| formula | space group | case | theory | calculated band gap [eV] |
|---|---|---|---|---|
| C8H7Cl4N2O2 | P2_1/m | at 4.5 GPa | r²SCAN+rVV10 | 0.0 |